Formula, Space group, Theory, Formation energy from the elements [eV atom⁻¹]
Pt12Ni3Mo, #123, r²SCAN, -0.14
MgRhIr2B, P4/mmm, r²SCAN, -0.35
In3PbRb3O8, #166, r²SCAN, -1.63
SbOF, #62, r2SCAN+rVV10, -1.89
Al3Co4Ti2, #164, r²SCAN, -0.50
Al2MnMo3C2, #156, r²SCAN, -0.17
HgRbICl2, #59, r2SCAN+rVV10, -1.25
Sn3Pt2RuLa3, #189, r²SCAN, -1.01
LiKCs2Te2, #72, r2SCAN+rVV10, -1.23
SnAg5Ba6, #71, r²SCAN, -0.33
CeMoO4Br, Pc, r2SCAN+U, -2.59
C2H9CoNO7P2, #2, r2SCAN+U+rVV10, -1.13
Na3AsSe4, #217, r2SCAN+rVV10, -0.84
TiWRh6, P-6m2, r²SCAN, -0.49
Pd4Eu2LiSi3, #115, r²SCAN, -0.81
CuRuO5As, #2, r²SCAN, -1.08
PdNaKTe2, #36, r2SCAN+rVV10, -0.85
MoPaRb2O6, #139, r²SCAN, -2.70
Al2Ni2Ba3, #57, r²SCAN, -0.09
In4CuIr, #140, r²SCAN, -0.14
Ca6Co3FeO12, C2, r2SCAN+U, -2.44
Nb2CrS6, #12, r2SCAN+rVV10, -1.08
BiRhSr, #62, r2SCAN+rVV10, -0.61
Li3Mg2AuO6, C2/m, r²SCAN, -1.87